Task: estimate the PET-MAD-S 1.6 (machine-learned potential) result for Na2Ag2Cl3Br in P4/mmm.
Answer: formation energy from the elements -1.33 eV per atom

Q: What does MACE-MPA-0 (machine-learned potential) give for Nb3CoAl3Ga2 in P-62m, #189?
A: The formation energy from the elements is -0.39 eV per atom.

Task: estimate the SOGGA result for Ca2Si3 in Immm, #71.
Answer: formation energy from the elements -0.42 eV per atom

Q: What does r²SCAN+D3(BJ) give for W4C3 in I4/mmm, #139?
A: The formation energy from the elements is 0.10 eV per atom.

Q: What does r2SCAN give for MgGa4O7 in C2/c, #15?
A: The formation energy from the elements is -2.22 eV per atom.

Task: estimate the HSE06 result for SrMgPd2Zn in I-4m2, #119 (remark: doubtful: it includes the strain energy of another functional's geometry).
Answer: formation energy from the elements -0.66 eV per atom

Task: estimate the LDA result for ordered Li0.5K1.5S in P-4m2, #115 (remark: doubtful: it includes the strain energy of another functional's geometry).
Answer: formation energy from the elements -1.11 eV per atom

Q: What does PBEsol give for TiSiO4 in P63mc?
A: The formation energy from the elements is -2.93 eV per atom.

Task: estimate the TM result for LaNbSe4 in I41/a.
Answer: formation energy from the elements -1.12 eV per atom

Q: What does rev-vdW-DF2 give for KH4WNS4 in I-4, #82?
A: The formation energy from the elements is -0.64 eV per atom.

Task: estimate the r²SCAN+rVV10 result for In3Al2P4Bi in R3m, #160.
Answer: formation energy from the elements -0.30 eV per atom

Q: What does r2SCAN give for GaAlAsN in P3m1, #156?
A: The formation energy from the elements is -0.38 eV per atom.

Q: What does HSE06 give for ordered Ba0.25Ca0.75Se in P6_3/mmc, #194?
A: The formation energy from the elements is -2.20 eV per atom.

Task: estimate the MACE-MPA-0 (machine-learned potential) result for ZnAl2GeO6 in R3, #146.
Answer: formation energy from the elements -2.41 eV per atom

Q: What does r2SCAN give for In4Al3NP6 in R3m?
A: The formation energy from the elements is -0.36 eV per atom.

Q: What does SOGGA give for GdAsO4 in I41/amd?
A: The formation energy from the elements is -2.39 eV per atom.

Q: What does r2SCAN give for Lu2ZnTiO6 in R-3?
A: The formation energy from the elements is -3.18 eV per atom.

Q: What does r²SCAN+rVV10 give for TiRhIrIn in F-43m, #216?
A: The formation energy from the elements is -0.69 eV per atom.

Task: estimate the optPBE-vdW result for TiRu2IrAl2 in Cmmm.
Answer: formation energy from the elements -0.85 eV per atom

Task: estimate the revTPSS result for Mg3AgAl3Ge2 in P-62m, #189.
Answer: formation energy from the elements -0.17 eV per atom

Task: estimate the PBEsol result for MgCd2Ge3As6 in C2, #5.
Answer: formation energy from the elements -0.05 eV per atom

Task: estimate the r2SCAN result for Mn2VAl3 in P4/mmm, #123.
Answer: formation energy from the elements -0.31 eV per atom

Q: What does HSE06 give for ordered Zn0.5Cd0.5Al2O4 in C2/m, #12?
A: The formation energy from the elements is -2.47 eV per atom.

Q: What does LDA give for ordered CsNa1.5Li0.5Sb0.5As0.5 in Pm, #6?
A: The formation energy from the elements is -0.47 eV per atom.